First-principles data

NbNiCuIn [No. 216] by DFT-r2SCAN => volume per atom 14.9 Å3/atom